First-principles data

PBEsol gives Fr2PI3Br2 [Cm] a shear modulus (Hill average) of 4.71 GPa, a Young's modulus (Hill average) of 11.94 GPa, a highest zone-centre vibration of the computed cell of 356.8 cm⁻¹, an energy of mixing from Fr2PBr5 and Fr2PI5 in the I4mm structure of 7.922 meV/atom, a Poisson's ratio (Hill average) of 0.266 and a longitudinal speed of sound in a polycrystal of 1.759 km/s. PBEsol gives the titanium niobium antimonide TiNbSb [I4mm] an elastic Debye temperature of 404.2 K. r2SCAN predicts that Au2HgGeTe4 [I-42m] (+1% uniaxial strain along [100], other dimensions held) (remark: without LO-TO splitting) has a top optical phonon of 203 cm⁻¹. PBEsol gives Y4Ga2Al intermetallic [R-3m] a lowest optical phonon at the zone centre (negative if imaginary) of 81.33 cm⁻¹.